Calculated properties

orthorhombic ordered NaBiSe₀.₅S₁.₅ (space group No. 44) was studied in DFT-LDA, where its calculated density equals 5.783 g/cm³, its mean nearest-neighbour distance equals 2.787 Å, its cell parameter a equals 5.605 Å, its unit-cell edge length b equals 5.671 Å, its lattice parameter c equals 11.55 Å and its mean S–neighbor distance (6 nearest neighbors) equals 2.836 Å. Within GGA-PBEsol, BeZnCdTe3 (space group Cc) is found to have a calculated density of 5.710 g/cm³, a mean nearest-neighbour distance of 2.526 Å, a cell parameter a of 7.424 Å, a unit-cell edge length b of 12.81 Å, a lattice parameter c of 7.409 Å and a cell angle beta (conventional cell) of 109.9 deg. Within GGA-PBE, In2GaAlN4 (space group Pm) is found to have a calculated density of 5.893 g/cm³, a mean nearest-neighbour distance of 1.992 Å, a cell parameter a of 5.475 Å, a unit-cell edge length b of 3.352 Å, a lattice parameter c of 5.871 Å and a cell angle beta (conventional cell) of 90.08 deg. rhombohedral ordered Ge₀.₂Si₀.₈C (space group No. 160) was studied in GGA-PBEsol, where its calculated density equals 3.794 g/cm³, its mean nearest-neighbour distance equals 1.898 Å and its mean Ge–neighbor distance (4 nearest neighbors) equals 1.949 Å. Within r2SCAN+D3(BJ), Be2BrCl3 (space group Cm) is found to have a calculated density of 2.458 g/cm³, a mean nearest-neighbour distance of 2.053 Å, a cell parameter a of 11.20 Å, a unit-cell edge length b of 5.277 Å, a cell angle beta (conventional cell) of 117.3 deg and a mean Br–neighbor distance (2 nearest neighbors) of 2.189 Å. TeMoO6 (space group P4mm) was studied in GGA-PBEsol, where its calculated density equals 4.854 g/cm³, its mean nearest-neighbour distance equals 1.850 Å, its cell parameter a equals 5.331 Å, its lattice parameter c equals 3.847 Å and its mean Te–neighbor distance (6 nearest neighbors) equals 1.907 Å. Within GGA-PBEsol, monoclinic ordered Na₀.₅Li₁.₅S₃ (space group No. 8) is found to have a calculated density of 2.065 g/cm³, a mean nearest-neighbour distance of 2.304 Å, a cell parameter a of 7.714 Å, a unit-cell edge length b of 6.653 Å, a lattice parameter c of 7.403 Å and a cell angle beta (conventional cell) of 91.87 deg. Within r²SCAN, triclinic GaInAlSb₃ (space group No. 1) is found to have a calculated density of 5.142 g/cm³, a mean nearest-neighbour distance of 2.686 Å, a cell parameter a of 7.674 Å, a unit-cell edge length b of 7.675 Å, a lattice parameter c of 8.533 Å and a mean In–neighbor distance (4 nearest neighbors) of 2.822 Å. monoclinic Ti₃ZrSO₇ (space group No. 8) was studied in GGA-PBEsol, where its calculated density equals 4.032 g/cm³, its mean nearest-neighbour distance equals 1.918 Å, its cell parameter a equals 10.65 Å, its unit-cell edge length b equals 3.986 Å, its lattice parameter c equals 7.952 Å and its cell angle beta (conventional cell) equals 112.5 deg. Within GGA-PBEsol, monoclinic AlGa₃In₂Sb₆ (space group No. 8) is found to have a calculated density of 5.411 g/cm³, a mean nearest-neighbour distance of 2.677 Å, a cell parameter a of 16.43 Å, a unit-cell edge length b of 4.410 Å, a lattice parameter c of 10.54 Å and a cell angle beta (conventional cell) of 105.9 deg. Cs2KScH6 (space group Fm-3m) was studied in GGA-PBE, where its calculated density equals 2.861 g/cm³, its mean nearest-neighbour distance equals 2.343 Å, its cell parameter a equals 9.384 Å and its mean Cs–neighbor distance (12 nearest neighbors) equals 3.334 Å. Within GGA-PBEsol, trigonal Ni₂CoAl₆ (space group No. 162) is found to have a calculated density of 4.636 g/cm³, a mean nearest-neighbour distance of 2.435 Å, a cell parameter a of 4.809 Å, a lattice parameter c of 6.048 Å, a mean Ni–neighbor distance (6 nearest neighbors) of 2.444 Å and a mean Co–neighbor distance (6 nearest neighbors) of 2.433 Å. Ag2AlInW4O16 (space group P2) was studied in r²SCAN, where its calculated density equals 7.703 g/cm³, its mean nearest-neighbour distance equals 1.888 Å, its cell parameter a equals 4.989 Å, its unit-cell edge length b equals 5.780 Å, its lattice parameter c equals 10.08 Å and its cell angle beta (conventional cell) equals 90.42 deg. CsRbSnBr4Cl2 (space group I-4m2) was studied in GGA-PBE, where its calculated density equals 3.678 g/cm³, its mean nearest-neighbour distance equals 2.865 Å, its cell parameter a equals 7.746 Å, its lattice parameter c equals 10.95 Å, its mean nearest-neighbor distance d_NN(Br) equals 2.645 Å and its mean nearest-neighbor distance d_NN(Cl) equals 2.488 Å. Y2AlIn5 (space group I4/mmm) was studied in GGA-PBE, where its calculated density equals 6.670 g/cm³, its mean nearest-neighbour distance equals 3.240 Å, its cell parameter a equals 6.481 Å, its lattice parameter c equals 9.233 Å, its mean Al–neighbor distance (12 nearest neighbors) equals 3.248 Å and its mean In–neighbor distance (12 nearest neighbors) equals 3.248 Å. orthorhombic Ru₂FeMn₃As₃ (space group No. 38) was studied in GGA-PBE, where its calculated density equals 8.370 g/cm³, its mean nearest-neighbour distance equals 2.478 Å, its cell parameter a equals 3.553 Å, its unit-cell edge length b equals 11.27 Å, its lattice parameter c equals 6.415 Å and its mean Fe–neighbor distance (4 nearest neighbors) equals 2.409 Å. Within GGA-PBE, cubic Na₄BrF₃ (space group No. 221) is found to have a calculated density of 2.686 g/cm³, a mean nearest-neighbour distance of 2.606 Å, a cell parameter a of 5.211 Å, a mean F–neighbor distance (6 nearest neighbors) of 2.606 Å and a mean Br–neighbor distance (6 nearest neighbors) of 2.606 Å. monoclinic TiCs₂BrI₄Cl (space group No. 8) was studied in DFT-LDA, where its calculated density equals 4.912 g/cm³, its mean nearest-neighbour distance equals 2.835 Å, its cell parameter a equals 10.80 Å, its unit-cell edge length b equals 10.79 Å, its lattice parameter c equals 7.611 Å and its cell angle beta (conventional cell) equals 134.4 deg. Cs2PbGeI6 (space group Pmc21) was studied in DFT-LDA, where its calculated density equals 5.521 g/cm³, its mean nearest-neighbour distance equals 3.157 Å, its cell parameter a equals 4.513 Å, its unit-cell edge length b equals 17.12 Å, its lattice parameter c equals 10.18 Å and its mean Ge–neighbor distance (6 nearest neighbors) equals 3.008 Å. Within GGA-PBE, monoclinic ordered In₀.₂₅Al₀.₇₅P (space group No. 8) is found to have a calculated density of 3.000 g/cm³, a mean nearest-neighbour distance of 2.402 Å, a cell parameter a of 14.71 Å, a unit-cell edge length b of 3.960 Å, a lattice parameter c of 6.862 Å and a cell angle beta (conventional cell) of 117.7 deg. Within r²SCAN, cubic Sn₃In (space group No. 225) (remark: doubtful: the k-mesh, or the interpolation on it, may be too coarse) is found to have a calculated density of 7.175 g/cm³, a mean nearest-neighbour distance of 3.283 Å, a cell parameter a of 7.583 Å, a mean In–neighbor distance (8 nearest neighbors) of 3.283 Å and a mean Sn–neighbor distance (8 nearest neighbors) of 3.283 Å. Within GGA-PBEsol, Ta3Nb3P2N4 (space group P1) is found to have a calculated density of 10.49 g/cm³, a mean nearest-neighbour distance of 2.261 Å, a cell parameter a of 4.287 Å, a unit-cell edge length b of 5.779 Å, a lattice parameter c of 6.808 Å and a mean P–neighbor distance (6 nearest neighbors) of 2.381 Å. Within GGA-PBEsol, monoclinic YLuLa₂O₆ (space group No. 6) is found to have a calculated density of 7.368 g/cm³, a mean nearest-neighbour distance of 2.253 Å, a cell parameter a of 5.826 Å, a unit-cell edge length b of 3.745 Å, a lattice parameter c of 6.587 Å and a cell angle beta (conventional cell) of 90.64 deg. Within PBE+D3(BJ), trigonal ordered Ta₀.₇₅Nb₀.₂₅NBr (space group No. 156) is found to have a calculated density of 8.180 g/cm³, a mean nearest-neighbour distance of 2.257 Å, a cell parameter a of 3.263 Å, a lattice parameter c of 22.26 Å, a mean Nb–neighbor distance (3 nearest neighbors) of 2.019 Å and a mean Ta–neighbor distance (3 nearest neighbors) of 2.258 Å.